Simulation summary

formula & space group & case & theory & remark & result \\
\hline
Mg2CuGa3 & Pmm2 & - & PBEsol & without LO-TO splitting & ω$_{max}$(Γ) 249 cm⁻¹ \\
Hf$_{3}$Ge$_{3}$N$_{8}$ & R$\bar{3}$m & biaxial ε$_{∥}$ = +1.5%, (11$\bar{2}$0) plane & PBEsol & - & static dielectric constant 29 \\
strontium iridium oxide SrIr$_{2}$O$_{6}$ & P$\bar{3}$1m & - & SevenNet-0 (machine-learned potential) & without LO-TO splitting & ω$_{max}$(Γ) 558 cm⁻¹ \\
zirconium scandium antimonide ZrSc$_{7}$Sb$_{4}$ & I$\bar{4}$2m & - & PBEsol & - & speed of sound (longitudinal, polycrystalline) 5.052 km/s; shear sound speed (polycrystalline) 2.806 km/s; Debye characteristic temperature from elastic data 330.0 K \\
strontium nickel silicide SrNiSi$_{2}$ & R3m & - & HSE06 & - & cell volume per atom 19 Å³/atom \\
L10 NiFe & P4/mmm & +3% strain along [100], no Poisson relaxation & EAM (force field) & - & elastic strain energy 13.24 meV atom⁻¹; uniaxial stress (tension positive) 12.46 GPa \\
magnesium lead zinc selenide MgPb$_{2}$ZnSe$_{4}$ & P$\bar{4}$2m & - & PET-OMat-S (machine-learned potential) & - & enthalpy of formation -0.6 eV atom⁻¹ \\
hafnium zirconium vanadium nitride Hf$_{2}$ZrVN$_{4}$ & P$\bar{6}$m2 & at the lattice parameters of Hf$_{2}$ZrTiN$_{4}$ & HSE06 & - & calculated electronic band gap 0.0 eV \\
Mo8Al3B & P422 & - & PBEsol & - & mean density of states in a window of roughly ±0.4 eV centred on E$_{F}$ 0.702 states/eV per atom; modulus of rigidity (Hill average) 110.7 GPa; Young's modulus (Voigt–Reuss–Hill average) 285.1 GPa; C$_{11}$ 341.3 GPa; C$_{12}$ 185.2 GPa; C$_{13}$ 151.8 GPa \\
W2MoS6 & Cm & -1.2% biaxial strain in the (001) plane & r²SCAN+D3(BJ) & - & elastic strain energy 2.582 meV atom⁻¹; average of the two in-plane principal stresses (tension taken as positive) -1.985 GPa \\
SnGeSi$_{2}$O$_{8}$ & Immm & - & PBEsol & - & compression modulus 248 GPa \\
cesium bromide CsBr$_{2}$ & C2/m & - & PBEsol & - & cell volume per atom 43 Å³/atom \\